compound & symmetry & case & method & remark & result & measured \\
\hline
rhombohedral Bi2Po3 & R-3m, No. 166 & free-standing 2D crystal, 1 ML & rev-vdW-DF2 & - & EA 4.63 eV & - \\
Te4Ti & - & thin film exposing the (110) face, ca. 14 Å thick & HSE06 & - & E_vac − E_F 4.41 eV & - \\
orthorhombic AlPd2Sr (010) & Pmmn, No. 59 & 6.9 Å thick layer & r2SCAN & - & mean nearest-neighbour (NN) spacing 2.678 Å; slab thickness d between the centres of the outermost atoms 5.925 Å; shortest interatomic distance 2.509 Å & - \\
monoclinic GaNiPt & C2/m, No. 12 & - & PBEsol & without LO-TO splitting & top zone-centre optical mode 232 cm-1 & - \\
orthorhombic Ni5Pd3 & Cmmm, No. 65 & - & PBEsol & - & mean atomic volume 12.1 Å³ per atom & - \\
BaTeS3 & Pnma & Pb substituting for Ba, 1 in 8 & SCAN+rVV10 & doubtful: it includes the strain energy of another functional's geometry & substitution energy 4.58 eV & - \\
rhombohedral Ag2As2CaLi2 (10-11) & R-3m, No. 166 & 3.7 Å thick layer & SCAN+rVV10 & doubtful: it includes the strain energy of another functional's geometry & γ_surf 1.10 J m-2 & - \\
HfS2 & Fd-3m & neutral Hf vacancy, 24-atom cell & PBEsol & doubtful: the cell, or its vacuum, may be too small for this result & calculated widest band gap in the vicinity of the Fermi level 0.733 eV; calculated E_gap (HOMO-LUMO) 0.733 eV & undoped HfS2 (C6): band gap = 1.96 eV (indirect) \\